According to r2SCAN meta-GGA, an O atom (bonded to 1 In and 2 Ga; 3.45 Å from the defect) at an O vacancy (charge +2; the missing O was bonded to 2 In, 1 Ga and 1 Zn; nearest metals Ga at 2.2 Å, In at 2.3 Å, In at 2.6 Å, Zn at 3.7 Å and Zn at 3.7 Å) in a-InGaZnO4 at a low density of 5.53 g/cm³ (remark: such values missed their lab check; a learned potential made the glass; includes a lasting rearrangement of the glass) has a NQCC C_Q for ¹⁷O of 4.56 MHz and a η (EFG) of 0.41.